First-principles data

Crystal  Symmetry  System  Method  Remark  Result
the gas-phase dissociative electron attachment e⁻ + Mo(CO)2(N2) → Mo(CO)2⁻ + N2  -  -  ωB97M-V//ωB97X-D3(BJ)  not checked against measurements  thermochemical threshold energy at 0 K 0.04 eV
monoclinic hafnium oxide  P21/c  point defect Te(O), on the O site with 3 Hf neighbours at a mean 2.08 Å, net spin 0 μB at charge 0 and 1 μB at charge -1  r2SCAN meta-GGA  this method missed its lab check  transition level above valence band (0/-1) 4.54 eV; transition level below conduction band (0/-1) 0.05 eV
N2H4 adsorbed on Mo(110) precovered with 7.1 NH per nm²  -  1.12 nm² cell  rev-vdW-DF2  the layer has a lower arrangement that the search missed; the search may have missed a lower arrangement of the layer  net Bader charge on the adsorbate -0.01 e; work function change on adsorption -0.74 eV; highest harmonic wavenumber of the adsorbate 3310 cm-1
Be-doped m-ZrO2 (P21/c), 9.38 cat% Be, with 4.69% compensating O vacancies  -  stress-free, one quasi-random Zr29Be3O61 cell  GGA-PBEsol  not checked against measurements; a more distorted form of the stress-free polar phase is lower  energy relative to the polar Pca21 phase -62.4 meV per formula unit
interstitial O2 molecule in 1:3:6 amorphous In-Ga-Zn oxide (ratio In:Ga:Zn)  -  at a site beside a void where it rests at charge 0 as a triplet O2 molecule, with O bonded to no metal, and O bonded to Zn at 2.43 Å  HSE06 (relaxed in HSE06)  a learned potential made the glass; not checked against measurements, and a related check on crystals missed; one site in one model  transition level below conduction band (0/-2) 0.55 eV; transition level below conduction band (0/-1) 0.64 eV; transition level below conduction band (-1/-2) 0.47 eV
Rh on free-standing pristine graphene under +4% biaxial strain (tensile)  -  -  HSE06+rVV10 on r²SCAN+rVV10 geometries  the same calculation in r2SCAN+rVV10 missed its lab check  binding energy (at its deepest site, against the free atom, positive if bound) 1.68 eV; energy relative to the free atom (at the transition state for passing through) 5.09 eV
gas-phase reaction Al(CH3)3 + cyclo[OSiH2OSiH2OSiH2OSiH2] → Al(OSiH2OSiH2OSiH2OSiH2CH3)(CH3)2  -  second reactant: a molecular model of a siloxane ring of four Si; surface modeled: silica  transition-state theory with Eckart tunneling on r²SCAN-D4//ωB97X-D3(BJ)  not checked against measurements  log10 of the rate constant in cm³ molecule⁻¹ s⁻¹ (100 °C, high-pressure limit) -19.5; log10 of the rate constant in cm³ molecule⁻¹ s⁻¹ (200 °C, high-pressure limit) -18.8; log10 of the rate constant in cm³ molecule⁻¹ s⁻¹ (300 °C, high-pressure limit) -18.2; log10 of the rate constant in cm³ molecule⁻¹ s⁻¹ (400 °C, high-pressure limit) -17.8
cubic yttrium oxide  -  V(O)–V(O) pair, charge -1, spin 1/2, about C2 symmetry, nucleus: Y with 5 O at 2.28 to 2.31 Å, 3.96 Å from the atom with the most spin, mean of 2 alike  r²SCAN on HSE06 geometries  -  net spin on the atom (in its Voronoi cell) 0.104 electrons
NO adsorbed on Si-terminated tetragonal WSi2(112)  -  1.24 nm² cell  rev-vdW-DF2  the surface itself rearranges; lies above a mixture of thinner and denser layers in rev-vdW-DF2  work function (8.0 per nm²) 5.97 eV; mean Bader charge per adsorbate (8.0 per nm²) -2.14 e
amorphous Al2O3 with 7.2 OH/nm²  -  reaction CoCp(CO)2 → Co(C5H5)(CO)* + CO (CoCp(CO)2 = dicarbonyl(cyclopentadienyl)cobalt), 1.11 nm² cell  rev-vdW-DF2//r²SCAN+rVV10  r2SCAN+rVV10 missed its lab check on barriers; one patch of a glass that a learned potential made; the slab has a lower form  transition-state energy (relative to the separated reactants) 0.89 eV
hexagonal tungsten carbide  P-6m2  vacancy-mediated migration of Si, on C's site, paired with a vacancy of C, rich limits set by the pure elements or spontaneous vacancies, ignoring other compounds  RPBE on r²SCAN geometries  the same calculation in r2SCAN missed its lab check; diffusion in real samples may be far faster  activation energy of diffusion with equilibrium vacancies (W-rich) 5.09 eV; activation energy of diffusion with equilibrium vacancies (C-rich) 5.50 eV
nitrogen-on-oxygen substitutional defect in amorphous indium-gallium-zinc oxide (In:Ga:Zn molar ratio of 2:1:1)  -  mean over sites  HSE06 hybrid DFT  a learned potential made the glass; not checked against measurements, and a related check on crystals missed  reaction energy of filling the O vacancy (negative if favourable) (from ½N2, charge 0 when empty and -1 when filled, Fermi level at the conduction band minimum) 0.48 eV; reaction energy of filling the O vacancy (negative if favourable) (from ½N2, charge +2 when empty and -1 when filled, Fermi level at the conduction band minimum) 0.39 eV
c-boron nitride  -  V(B)–C(B) pair, charge -2, atom: N with 1 C at 1.39 Å and 2 B at 1.51 Å, 1.4 Å from the defect  r²SCAN ΔSCF  such values missed their lab check  core-level N 1s binding-energy shift (relative to the perfect crystal) -2.11 eV; initial-state part of the N 1s shift (relative to the perfect crystal) -2.27 eV; final-state (screening) part of the N 1s shift (relative to the perfect crystal) 0.16 eV
O vacancy capturing one H in amorphous Ga-Zn-O (Ga:Zn = 1:1)  -  -  r2SCAN meta-GGA  a learned potential made the glass; not checked against measurements; leaves out levels buried in the valence band; some of its traps are shallow in r2SCAN, and may ionise in a larger cell  standard deviation over sites of the filled Kohn-Sham defect level (charge -1) 0.42 eV
gas-phase dissociation ZnCl(acac)⁺ → Zn(acac) + Cl⁺  -  acac: acetylacetonato  ωB97M-V//ωB97X-D3(BJ)  not checked against measurements  dissociation energy at 0 K 8.86 eV
methylated amorphous SiO2 (a model of SiOCH), with 2.8 Si-CH3 and 1.4 OH per nm²  -  reaction OH* + imidazole → N2C3H3* + H2O, 1.45 nm² cell, gas at 10 Pa  transition-state theory on HSE06-D3(BJ)//r²SCAN+rVV10  r2SCAN+rVV10 missed its lab check on sticking probabilities; one patch of a glass that a learned potential made; the slab may have a lower form  Arrhenius activation energy of the reaction from the adsorbed state (250 °C) 2.38 eV; log10 of the rate constant of the reaction from the adsorbed state in s⁻¹ (250 °C) -10.0; log10 of the reverse rate constant in s⁻¹ (250 °C) -2.1; log10 of the reaction probability per collision (250 °C) -17.5